formula  space group  case  method  remark  result
Ga4 Pt6 Sr1  P-6m2, no. 187  mercury on the gallium site (9-fold site), 1 out of 12  vdW-DF-cx  -  density of states within about 0.4 eV of the Fermi energy 0.341 states/eV per atom
Au1 Ge2 Zr1  P4/mmm, no. 123  neutral germanium antisite on the gold site, 32-atom supercell, referenced to the pure elements  r2SCAN+SOC  doubtful: it includes the strain energy of another functional's geometry  formation enthalpy 0.81 eV